Simulation summary

crystal	space group	system	method	remark	mh* (harmonic average over directions) [m_e]
HgZnS2	Cm	-1.5% uniaxial strain along [010]	SCAN	-	0.286
BaCaHf2O6	Pm	-	PBEsol	doubtful	1.681